Computed values

bare MgO(100) surface, surface Mg atom (bonded to 5 O, and to F of the adsorbate; 0.1 Å above the adsorbate-free surface's top heavy atom; one of 4 alike) beside intact adsorbed WF6, adsorbate coverage of 0.71 per nm² | r²SCAN+rVV10 (remark: a bond of the surface opens) | shortest Mg-O bond distance: 2.01 Å | longest Mg–O bond: 2.28 Å | length of the Mg-F bond to the adsorbed species: 2.06 Å